Calculated properties

When a Ga atom (bonded to 4 O at 1.80 to 1.93 Å) in amorphous mixed oxide of indium, gallium and zinc in the atomic proportions 1:3:2 (defect-free, quenched sample 2) is calculated with r²SCAN (remark: such values missed their lab check; a learned potential made the glass), the ⁷¹Ga quadrupolar coupling constant C_Q is 27.3 MHz and the asymmetry ηQ of the quadrupole coupling tensor is 0.62. We ran r²SCAN on a Ga atom (bonded to 4 O; 2.34 Å from the defect) at interstitial H (charge +1; as a hydroxyl; nearest metals Ga at 2.3 Å, Ga at 2.4 Å, Zn at 2.4 Å, Ga at 2.7 Å and Ga at 2.8 Å) in amorphous oxide of Ga and Zn in the atomic ratio 5:1 (remark: such values missed their lab check; a learned potential made the glass) and found that its ⁷¹Ga quadrupolar coupling constant C_Q is -13.6 MHz and its asymmetry ηQ of the quadrupole coupling tensor is 0.40. We ran HSE06 on r²SCAN geometries on a Ga atom (neighbours O at 1.81, 1.82 and 1.92 Å; H at 1.66 Å; nearest metal Zn at 3.05 Å; 1.66 Å from the defect) at an O vacancy holding two H (charge 0; as two H on metals; the missing O was bonded to 2 In and 1 Ga; nearest metals Ga at 1.9 Å, In at 2.0 Å, In at 2.5 Å, Zn at 3.1 Å and Ga at 3.4 Å) in amorphous InGaZnO4 generated with a cooling rate of 3 K/ps (remark: such values missed their lab check; a learned potential made the glass) and found that its ⁷¹Ga quadrupolar coupling constant C_Q is -18.4 MHz and its asymmetry ηQ of the quadrupole coupling tensor is 0.48. We ran r²SCAN on a Ga atom (bonded to 4 O; 3.69 Å from the defect) at interstitial H (charge -1; as H on metal; nearest metals Zn at 1.6 Å, Ga at 1.8 Å, Ga at 2.7 Å, Ga at 3.4 Å and Ga at 3.4 Å) in amorphous mixed oxide of indium, gallium and zinc in the atomic proportions 1:4:1 (remark: such values missed their lab check; a learned potential made the glass; usually not the lowest form at this charge) and found that its ⁷¹Ga quadrupolar coupling constant C_Q is -12.3 MHz and its asymmetry ηQ of the quadrupole coupling tensor is 0.21. When a Ga atom (bonded to 5 O at 1.87 to 2.11 Å) in a-Ga2O3 (defect-free, quenched sample 1) is calculated with r²SCAN (remark: such values missed their lab check; a learned potential made the glass), the ⁷¹Ga quadrupolar coupling constant C_Q is -15.0 MHz and the asymmetry ηQ of the quadrupole coupling tensor is 0.59. When a Ga atom (bonded to 5 O; 3.86 Å from the defect) at an O vacancy (charge 0; the missing O was bonded to 3 In; nearest metals In at 1.7 Å, In at 1.9 Å, In at 2.6 Å, Ga at 3.4 Å and Ga at 3.5 Å) in amorphous oxide of In and Ga in the atomic ratio 1:1 is calculated with HSE06 on r²SCAN geometries (remark: such values missed their lab check; a learned potential made the glass), the ⁷¹Ga quadrupolar coupling constant C_Q is 19.4 MHz. When a Ga atom (bonded to 4 O; 3.07 Å from the defect) at interstitial H (charge -1; as a hydroxyl; nearest metals Ga at 2.4 Å, Zn at 2.5 Å, In at 2.6 Å, Zn at 2.7 Å and Ga at 3.1 Å) in amorphous In-Ga-Zn oxide (In:Ga:Zn = 2:1:1) is calculated with HSE06 on r²SCAN geometries (remark: such values missed their lab check; a learned potential made the glass; metals trap two of the electrons, and in HSE06 such forms are almost never as stable as charge +1; includes a lasting rearrangement of the glass), the ⁷¹Ga quadrupolar coupling constant C_Q is 17.8 MHz. We ran r²SCAN with semicore states on a Ga atom (bonded to 4 O at 1.77 to 1.90 Å) in amorphous mixed oxide of indium, gallium and zinc in the atomic proportions 1:2:1 (defect-free, quenched sample 4) (remark: such values missed their lab check; a learned potential made the glass) and found that its ⁷¹Ga quadrupolar coupling constant C_Q is 26.7 MHz.